{"compound": "K₂Ir₂Te₃Se", "space_group": "Cm, No. 8", "method": "HSE06 hybrid DFT", "remark": "doubtful: it includes the strain energy of another functional's geometry", "mixing energy relative to KIrTe₂ and KIrSe₂ in the R-3m structure [meV atom⁻¹]": 16.53}
{"compound": "K₂Ir₂TeSe₃", "space_group": "Cm, No. 8", "method": "DFT (PBEsol)", "mixing energy relative to KIrTe₂ and KIrSe₂ in the R-3m structure [meV atom⁻¹]": 18.65}